DFT results

Q: What does LAK on r²SCAN geometries give for heavily doped InP (F-43m) with 3.7% substitution of P by C ([C] = 7.3×10²⁰ cm⁻³) (periodic array of neutral dopants, at the undoped r2SCAN+rVV10 lattice, no spin-orbit coupling) (remark: not checked against measurements)?
A: The energy of the lowest split conduction-band-edge level in the doped crystal relative to the undoped edge is -0.120 eV, the lowest-sublevel spectral weight of the split conduction band minimum (CBM) is 90 %, the dopant-induced shift of the second-lowest CBM sublevel is 0.603 eV and the spectral weight carried by the second-lowest level arising from the conduction-band-edge splitting is 9 %.